DFT results

DFT (PBEsol) run on CuHfNS (R-3m) finished: elastic Debye temperature θD = 369.7 K
DFT-LDA run on Os2B3 (P6_3/mmc), (10-10) surface, film thickness 7.6 Å (remark: doubtful: it includes the strain energy of another functional's geometry) finished: surface energy = 3.0 J/m2
HISS run on NaBiHf2O6 (C2/m), substitutional N on the O site (2-fold site), 1 of 18 replaced (remark: doubtful) finished: calculated largest spacing between adjacent energy levels near the Fermi level = 2.789 eV
hybrid DFT (HSE06) run on Sr2AcYO4I2 (Amm2) finished: atomic volume = 25 A^3/atom
r2SCAN+D3(BJ)-ATM run on ordered Ga0.875Al0.125Se0.875S0.125 (P3m1), neutral Ga-on-Se antisite (site 6 of 7), 48 atoms/cell (remark: doubtful: the moment doesn't fit the electron count, so bands are partly filled on this k-mesh) finished: calculated largest spacing between adjacent energy levels near the Fermi level = 0.720 eV, calculated energy of the lowest unoccupied state relative to the highest occupied state = 0.000 eV
r2SCAN-L run on K2TlVSe4 (I-42m) (remark: doubtful: it includes the strain energy of another functional's geometry) finished: formation energy = -1.0 eV atom⁻¹
DFT (PBEsol) run on Y8BiTe4Se3 (R-3m), neutral native Se interstitial, 32-atom simulation cell, with respect to the elemental phases finished: formation energy E_f = 1.1 eV
DFT (r2SCAN) run on YMnCrSi2 (I-4m2), neutral Y-on-Cr antisite, 25-atom cell finished: mean radial displacement of the defect's first coordination shell (positive outward) = 0.182 angstrom, maximum host-atom displacement = 0.184 angstrom
hybrid DFT (HSE06) run on spinel CdAl2O4 (Fd-3m) finished: polycrystalline longitudinal sound velocity = 7.539 km s⁻¹, transverse acoustic velocity vT in polycrystalline form = 3.801 km s⁻¹, elastic Debye temperature θD = 580.2 K
DFT (r2SCAN) run on Zr4SnC2Se (P-6m2) finished: unit-cell edge length a = 3.432 angstrom, length of lattice vector c = 13.59 angstrom
hybrid DFT (HSE06) run on LaZnSi (I-4m2) finished: DOS near EF (about ±0.4 eV) = 0.440 states/eV per atom
DFT (PBEsol) run on BaWN3 (C2/m), (001) surface, film thickness 12.4 Å finished: surface energy = 1.0 J/m2